First-principles data

optB86b-vdW on r2SCAN geometries run on Ti2AlC (P63/mmc), Cu migration by the vacancy mechanism, on Al's site, paired with a vacancy of Al (remark: the same calculation in r2SCAN missed its lab check) finished: Q at fixed vacancy concentration = 0.74 eV
scalar-relativistic MP2 run on aluminum–calcium neutral-atom pair in isolation, head-on impact, CM-frame energies, lowest electronic state obtained (remark: not checked against measurements) finished: distance of closest approach at 1000 eV = 0.4257 Å, distance of closest approach at 3000 eV = 0.2641 Å
rev-vdW-DF2//r2SCAN+rVV10 run on clean (0001) surface of ruthenium, bis(ethylcyclopentadienyl)ruthenium adsorbed on a full inhibitor layer of butylamine (bound by BuNH2 → C4H10N* + ½ H2; 2.5 per nm²), less one molecule per cell,, A = 1.57 nm² per cell (remark: not checked against measurements) finished: E_ads of the molecule (negative = bound) = -1.16 eV
dielectric-dependent range-separated hybrid r2SCAN run on an adatom of Ni on free-standing monolayer GaS finished: thermodynamically stable charge state with the Fermi level at mid-gap = 0.00 e, most positive stable charge state = 1 e, q_min (stable charge states) = -2 e
ωB97M-V//ωB97X-D3(BJ) run on gaseous InH(hmds), name: (bis(trimethylsilyl)amido)hydridoindium (remark: not checked against measurements) finished: adiabatic electron affinity EA_ad = 2.01 eV
HSE06-D3(BJ)//r2SCAN+rVV10 run on OH/H-terminated Si(100)-(2×1) (one of each per dimer, all OH on the same side of the dimer row), reaction Si-H* + Ru(EtCp)2 → Si-Ru(EtCp)* + EtCpH (Ru(EtCp)2 = bis(ethylcyclopentadienyl)ruthenium) at a full inhibitor layer of (dimethylamino)trimethylsilane (bound by SiMe3(NMe2) + H* → SiC3H9* + C2H7N; 3.4 per nm²), A = 1.18 nm² per cell (remark: not checked against measurements; from a constrained structure, not a true saddle) finished: TS energy relative to separated reactants = 7.08 eV
HSE06 run on lutetium-doped wurtzite AlN (50% of cation sites), no applied stress, one SQS realization with cell contents Al24Lu24N48, uniformly poled (one domain) (remark: not checked against measurements) finished: stiffness matrix element C11 = 223 GPa, stiffness matrix element C12 = 126 GPa, stiffness matrix element C13 = 122 GPa, stiffness matrix element C33 = 167 GPa, stiffness matrix element C44 = 90 GPa
RPBE//rev-vdW-DF2 run on reaction MoO(acac)2* → MoO(acac)* + acac* on Mo(321), acac: acetylacetonate finished: E_a from the adsorbed reactant = 0.69 eV
r2SCAN+rVV10 run on SiMe3(OEt) adsorbed on hydroxylated α-Al2O3(0001), with 15.3 bridging OH per nm², not dissociated, surface concentration 0.73E14 cm-2 finished: deformation energy of the surface = 0.04 eV, molecular deformation energy on adsorption = 0.06 eV, ΔE_int of the deformed adsorbate and slab = -0.92 eV, nonlocal vdW term of the adsorption energy = -0.44 eV
LAK on r2SCAN geometries run on amorphous oxide with a metal composition of In:Ga:Zn = 3:2:1, O atom (bonded to 2 In and 1 Zn at 2.01 to 2.10 Å), melt-quench model no. 2, without defects (remark: such values missed their lab check; a learned potential made the glass) finished: nuclear quadrupole coupling constant C_Q of ¹⁷O = 3.80 MHz
B2GP-PLYP-D3(BJ)//ωB97X-D3(BJ) run on dissociative electron capture by Pb(OH) in the gas phase to form Pb⁻ and OH (remark: not checked against measurements) finished: thermodynamic threshold energy at 0 K = 2.43 eV
HSE06 run on vacancy-compensated Sr-doped Pca2₁ ZrO2, Sr on 6.25% of cation sites and vacancies on 3.12% of O sites, zero stress, one Zr30Sr2O62 special quasirandom structure (SQS) (remark: not checked against measurements) finished: a-axis lattice parameter = 5.292 Å, unit-cell parameter b = 5.066 Å, c lattice parameter = 5.134 Å
HSE06 run on Mo-substitutional Fe in freestanding ML 2H-MoTe2 (remark: r2SCAN+rVV10 and HSE06 give different structures; such sites, shapes and spins missed their lab check) finished: nearest-neighbour Fe–Te distance in charge state -1 = 2.58 Å, Bader charge of Fe for the defect in charge state -1 = 0.51 e
r2SCAN run on single N-for-O substitution in an amorphous oxide with cation composition In:Ga:Zn = 1:2:1, O site originally coordinated by two Ga at 1.85 and 1.86 Å and one In at 2.22 Å (remark: a learned potential made the glass; not checked against measurements, and a related check on crystals missed; a single hole may be bound too weakly; one site in one model; includes a lasting rearrangement of the glass) finished: (+/0) level's depth below the conduction band minimum = 1.01 eV, (0/-) level's depth below the conduction band minimum = 0.42 eV, (+/0) level relative to the valence band maximum = 0.62 eV, (0/-) level relative to the valence band maximum = 1.21 eV
PBE0-D3(BJ)//ωB97X-D3(BJ) run on gaseous HCS⁻, singlet, anion of: thioformyl radical finished: E_el(S = 1) − E_el(S = 0) = 0.22 eV
r2SCAN+rVV10//rev-vdW-DF2 run on cleavage of hydrogen from surface-bound AlH2F, with AlHF and H both staying adsorbed, on Al3Ti(110) terminated by aluminum (remark: the same calculation in rev-vdW-DF2 missed its lab check) finished: E_a from the adsorbed reactant = 0.42 eV, E_a,app (from the gas-phase reactant) = -1.69 eV